| crystal | space group | functional | conduction-band effective mass [mₑ] |
|---|---|---|---|
| MgIn2GeO6 | R-3 | BLYP | 0.25 |
| AuNaH2 | R-3m | TASK | 0.34 |
| Ba3SiS5 | I4/mcm | r2SCAN meta-GGA | 1.27 |
| GaKSiSeS3 | P1 | HSEsol | 0.46 |